crystal & case & method & remark & result \\
\hline
monoclinic HfO$_{2}$(001) (aminated, bridging NH$_{2}$: 3.8 nm⁻², bridging OH: 3.8 nm⁻²) & HfCl4 adsorbed on a full inhibitor layer of aniline (bound by aniline + NH2* → C6H6N* + NH3; 3.8 per nm²), 1.06 nm² supercell & transition-state theory on optB88-vdW//r²SCAN+rVV10 & not checked against measurements; the slab has a lower form; with estimated vibrations & activation energy for molecular desorption from the Arrhenius equation at 250 °C 0.70 eV; log10 k$_{des}$ (k$_{des}$ in s⁻¹) for desorption of the intact molecule at 150 °C 9.4; log10 k$_{des}$ (k$_{des}$ in s⁻¹) for desorption of the intact molecule at 250 °C 11.0; log10 k$_{des}$ (k$_{des}$ in s⁻¹) for desorption of the intact molecule at 350 °C 12.1 \\
Ru (0001), bare & bis(cyclopentadienyl)dimethylhafnium adsorbed on a full inhibitor layer of butanethiol (bound by BuSH → C4H9S* + ½ H2; 5.7 per nm²), less one molecule per cell,, 1.57 nm² supercell & transition-state theory on r²SCAN+rVV10 & not checked against measurements; with estimated vibrations & activation energy for molecular desorption from the Arrhenius equation at 250 °C 0.54 eV; log10 of the prefactor of molecular desorption in s⁻¹ at 250 °C 17.8; log10 k$_{des}$ (k$_{des}$ in s⁻¹) for desorption of the intact molecule at 150 °C 11.3; log10 k$_{des}$ (k$_{des}$ in s⁻¹) for desorption of the intact molecule at 250 °C 12.5 \\
clean TiN(100) surface & (ethylcyclopentadienyl)(pyrrolyl)ruthenium adsorbed on a full inhibitor layer of acetic acid (bound by AcOH → C2H3O2* + ½ H2; 5.6 per nm²), less one molecule per cell,, 1.78 nm² supercell & transition-state theory on rev-vdW-DF2//r²SCAN+rVV10 & not checked against measurements; its electronic state is in doubt; with estimated vibrations & activation energy for molecular desorption from the Arrhenius equation at 250 °C 1.14 eV; log10 k$_{des}$ (k$_{des}$ in s⁻¹) for desorption of the intact molecule at 150 °C 4.3; log10 k$_{des}$ (k$_{des}$ in s⁻¹) for desorption of the intact molecule at 250 °C 7.0; log10 k$_{des}$ (k$_{des}$ in s⁻¹) for desorption of the intact molecule at 350 °C 8.7 \\
W (110), bare & HfCl4 adsorbed on a full inhibitor layer of butylsilane (bound by SiH3(nBu) → SiC4H11* + ½ H2; 4.7 per nm²), less one molecule per cell,, 1.48 nm² supercell & transition-state theory on optB88-vdW//r²SCAN+rVV10 & not checked against measurements; the reference layer relaxed to a lower form; with estimated vibrations & activation energy for molecular desorption from the Arrhenius equation at 250 °C 0.74 eV; log10 k$_{des}$ (k$_{des}$ in s⁻¹) for desorption of the intact molecule at 150 °C 7.6; log10 k$_{des}$ (k$_{des}$ in s⁻¹) for desorption of the intact molecule at 250 °C 9.3; log10 k$_{des}$ (k$_{des}$ in s⁻¹) for desorption of the intact molecule at 350 °C 10.5 \\
non-crystalline SiO$_{2}$ with 4.1 surface OH groups per square nanometer & HfCl4 adsorbed on a full inhibitor layer of phenol (bound by phenol + OH* → C6H5O* + H2O; 4.1 per nm²), less one molecule per cell,, 1.45 nm² supercell & transition-state theory on optB88-vdW//r²SCAN+rVV10 & not checked against measurements; one patch of a glass that a learned potential made; the slab has a lower form; with estimated vibrations & activation energy for molecular desorption from the Arrhenius equation at 250 °C 0.64 eV; log10 k$_{des}$ (k$_{des}$ in s⁻¹) for desorption of the intact molecule at 150 °C 8.8; log10 k$_{des}$ (k$_{des}$ in s⁻¹) for desorption of the intact molecule at 250 °C 10.3; log10 k$_{des}$ (k$_{des}$ in s⁻¹) for desorption of the intact molecule at 350 °C 11.3 \\